DFT results

* clean Cu(111) vs. methylated amorphous SiO₂ as a proxy for SiOCH, with Si-CH₃ and OH densities of 2.8 and 1.4 nm⁻², initial uptake of triethylaluminium after the inhibitor (dimethylamino)trimethylsilane (100 Pa; a layer with a one-molecule gap in each cell wherever it stays, which leaves SiOCH with none), precursor at 10 Pa: transition-state theory on r2SCAN+rVV10 (no better than guessing on published processes) (remark: this method missed its lab check on sticking probabilities; first steps on ideal surfaces, not a film's selectivity; one patch of a glass that a learned potential made; the slab may have a lower form; this approach missed its lab check on selectivity; uptake on Cu(111) may be too high) log10 of the ratio of the uptake rate on Cu(111) to that on SiOCH at 150 °C 0.0, log10 of the ratio of the uptake rate on Cu(111) to that on SiOCH at 250 °C -0.1, log10 of the ratio of the uptake rate on Cu(111) to that on SiOCH at 350 °C -0.3